| Crystal | Case | Theory | Remark | ¹¹⁵In NQCC (C_Q) [MHz] | EFG tensor asymmetry |
|---|---|---|---|---|---|
| amorphous InGaZnO4 cooled from the melt at 3 K/ps | In atom (bonded to 4 O and 1 H; to 5 O without the defect; 2.13 Å from the defect) at an O vacancy holding two H (charge 0; as two H on metals; the missing O was bonded to 3 In and 1 Zn; nearest metals Zn at 1.9 Å, In at 2.2 Å, In at 2.2 Å, In at 2.3 Å and Ga at 3.1 Å) | r2SCAN | such values missed their lab check, which had only other elements; a learned potential made the glass | 185 | 0.28 |